| Compound | Symmetry | Case | Method | Remark | ⁷³Ge isotropic HF parameter a [MHz] | ⁷³Ge dipolar hyperfine constant T (A∥ = a_iso + 2T) [MHz] |
|---|---|---|---|---|---|---|
| rutile GeO₂ | P4₂/mnm | Ir_Ge defect, charge +1, spin 1, about D2h symmetry, nucleus: Ge with 6 O at 1.87 to 1.95 Å, 3.47 Å from the atom with the most spin, mean of 4 alike | r2SCAN on HSE06 geometries | the isotropic part lacks core polarization | 1.13 | -0.03 |
| zinc-blende SiGe | F4̄3m | Cd_Si defect, an ordered alloy, charge -1, spin 1/2, about Cs symmetry, nucleus: Ge with 4 Si at 2.40 to 2.41 Å, 3.79 Å from the atom with the most spin, mean of 2 alike | DFT-HSE06 | sensitive to the k-mesh; the isotropic part lacks core polarization | -7.40 | -2.21 |
| diamond-cubic Ge | Fd-3m | In on Ge's site next to a vacancy of Ge, at the measured lattice, charge 0, spin 1/2, about C2h symmetry, nucleus: Ge with 4 Ge at 2.45 to 2.49 Å, 2.49 Å from the atom with the most spin, mean of 2 alike | r2SCAN on HSE06 geometries | probably depends on the cell's size; sensitive to the k-mesh; rough, as it's sensitive to the k-mesh; the isotropic part lacks core polarization | -8.23 | -0.22 |